Compound; Symmetry; Case; Method; Result
V2TiSi2C5; P3m1; +1% biaxial strain in the (0001) plane; PET-MAD-S 1.6 (machine-learned potential); "energy difference ΔE with respect to the unstrained lattice 2.608 meV per atom; mean in-plane stress σ∥ (positive = tensile) 3.623 GPa"
monoclinic Co6 Ge3 Si1; Cm, no. 8; [001] axis strained uniaxially by -3.6%; DFT-r2SCAN; "energy difference ΔE with respect to the unstrained lattice 13.35 meV per atom; stress along the uniaxial loading direction (positive for tension) -9.751 GPa"
orthorhombic SrRuO3 (SRO); Imma, no. 74; biaxially strained by -2% in the (010) plane; PET-OMat-S (machine-learned potential); "energy difference ΔE with respect to the unstrained lattice 11.41 meV per atom; mean in-plane stress σ∥ (positive = tensile) -7.191 GPa"
InGeTe3; R-3; -3% biaxial strain in the (0001) plane; PET-MAD-S 1.6+D3(BJ) (machine-learned potential); "energy difference ΔE with respect to the unstrained lattice 15.70 meV per atom; mean in-plane stress σ∥ (positive = tensile) -2.816 GPa"
cubic Au1 Rh7; Fm-3m, no. 225; [110] axis strained uniaxially by +1.2%; GFN1-xTB (tight binding); "energy difference ΔE with respect to the unstrained lattice 0.993 meV per atom; stress along the uniaxial loading direction (positive for tension) 1.377 GPa"
orthorhombic Co4 Ni1; Immm, no. 71; biaxially strained by -1% in the (100) plane; EAM (force field); "energy difference ΔE with respect to the unstrained lattice 2.429 meV per atom; mean in-plane stress σ∥ (positive = tensile) -3.240 GPa"
Ag (silver); -; biaxially strained by -0.75% in the (110) plane; SevenNet-0 (machine-learned potential); "energy difference ΔE with respect to the unstrained lattice 0.554 meV per atom; mean in-plane stress σ∥ (positive = tensile) -0.653 GPa"
monoclinic S1 Te5 Zr4; C2/m, no. 12; biaxially strained by +3% in the (010) plane; PET-OMAD-S (machine-learned potential); "energy difference ΔE with respect to the unstrained lattice 14.13 meV per atom; mean in-plane stress σ∥ (positive = tensile) 2.684 GPa"